Q: What does r2SCAN+rVV10 give for triclinic Ba$_{4}$SrPbCa$_{2}$Se$_{6}$S$_{2}$ in No. 1 (remark: doubtful: it includes the strain energy of another functional's geometry)?
A: The energy of mixing from Ba2SrCaSe3S and Ba2PbCaSe3S in the P1 structure is 0.717 meV/atom.